DFT results

## aniline adsorbed on bare tetragonal SrTiO3(001), SrO-ended, coverage 0.83 per nm², intact
r2SCAN+rVV10 results
remark: the real surface's reconstruction is left out
shortest bond from adsorbate C to surface Sr: 3.00 Å
shortest bond from adsorbate N to surface Sr: 2.89 Å
shortest hydrogen bond (N-H···O, from the adsorbate's H to the acceptor): 1.62 Å
largest change in N-H bond length on adsorption: 0.063 Å